* amorphous InGaZnO4, In atom (with a share of the trapped electrons; neighbours O at 2.16, 2.16, 2.21 and 2.28 Å; nearest metal In at 3.07 Å; 2.03 Å from the defect) at an O vacancy (charge 0; the missing O was bonded to 3 In and 1 Ga; nearest metals In at 1.8 Å, In at 2.0 Å, In at 2.2 Å, Ga at 2.4 Å and Ga at 3.3 Å): r2SCAN ΔSCF (remark: not checked against measurements; a learned potential made the glass) core-electron binding energy shift ΔCEBE of In 3d from the In mean in the defect-free film -0.35 eV
* α-quartz SiO₂(0001) with 9.7 geminal OH groups per nm², etch step (*O)2SiF2 + HF(g) + H2O(g) → (*O)SiF3 + *OH + H2O(g) (HF breaking the Si-O back bond, with H2O as the proton's relay), 1.44 nm² cell: r2SCAN+rVV10 zero-point energy correction to the co-adsorption energy of the reactant pair before reaction 0.18 eV, ZPE(separated products) − ZPE(separated reactants) 0.10 eV